1. Li3RhNp2Se6 (C2/m): DFT-r2SCAN magnitude of the Rh spin magnetic moment with spin-orbit coupling 0.17 μ_B, magnitude of the Np spin magnetic moment with spin-orbit coupling 3.51 μ_B, total spin mag. moment incl. SO coupling 7.75 μB per formula unit
2. HfMn3 (P3m1): DFT-r2SCAN average Bader volume of Hf 15.6 Å³, average Bader volume of Mn 15.5 Å³
3. V3OF11 (P21): r²SCAN+U+rVV10 b-axis electron effective mass 16 m0, m_e* at 2° from a 18 m0
4. Rb3Ge2TaO8 (P-3m1): DFT-r2SCAN effective mass of electrons 0.88 m0
5. MnRu3 (Pmmn): DFT-r2SCAN d_NN(Mn–Ru) 2.63 Å, d_NN(Ru–Ru) 2.63 Å
6. Ir2ZnSn (I4/mmm): DFT-r2SCAN occupation n_5d per Ir atom 8.3, occupied Ir 5d band center relative to the Fermi level -2.78 eV, occupation n_3d per Zn atom 10, occupied Zn 3d band center relative to the Fermi level -7.51 eV, occupation n_5s per Sn atom 1.3, occupied Sn 5s band center relative to the Fermi level -9.18 eV
7. Li4TbDy3Te8 (R-3m): r²SCAN+rVV10 shifted to the HSE06 gap (remark: 4f levels left out) theoretical blueshift of the absorption onset from the bandgap 1.25 eV, direct absorption onset at α = 10 μm⁻¹ 2.85 eV, α at 589 nm (direct transitions only) 0.00 per μm, ideal solar conversion efficiency of a 0.5 micron thick PV cell without phonon-assisted absorption 3.7 %
8. Ti2V2In (I4/mmm): DFT-r2SCAN formation energy per atom -0.14 eV per atom